DFT results

Within PBEsol ΔSCF on r2SCAN+rVV10 geometries, a surface O atom (bonded to H, and to Zr of the adsorbate; accepting an H bond from O, donating an H bond to O; 1.5 Å below the adsorbate-free surface's top heavy atom) beside the adsorbed product of the step O-Zr(NEtMe)3* + H2O → O-Zr(NEtMe)2(OH)* + HNEtMe (earlier: Zr(NEtMe)4 binds at O-H and loses NEtMe as HNEtMe) on a-InGaZnO₄ with OH coverage of 6.9 nm⁻² (adsorbed at a surface density of 0.86 × 10¹⁴ per cm²) (remark: its lab check passed, but had no case like this; one small patch, and a learned potential made the glass; the surface is metastable, as it has a lower form; the product may have lower forms) is found to have a core-level O 1s binding energy (from the vacuum level of the adsorbate-free surface, calibrated to one measured line) of 535.49 eV and a core-level O 1s binding-energy shift (relative to the substrate's own line) of 0.85 eV.